First-principles data

The (001) surface of YScIr (Pnma) (12.8 Å film) was studied in vdW-DF-C09, where its density of states N(E) averaged over approximately EF ± 0.2 eV equals 0.959 states/eV per atom. Cd4AlGa3Bi4Te4 (R3m) was studied in SevenNet-0 (machine-learned potential), where its elastic constant C44 equals 8.61 GPa, its largest normal-mode wavenumber at the simulation cell's Brillouin-zone center equals 246.9 cm-1, its energy of mixing ΔE_mix (reference states: CdGaBiTe and CdAlBiTe, both in space group R3m) equals -0.807 meV per atom, its Poisson's ratio (Voigt–Reuss–Hill average) equals 0.362, its longitudinal acoustic velocity (polycrystalline average) equals 2.779 km s⁻¹ and its polycrystalline shear wave velocity equals 1.294 km s⁻¹.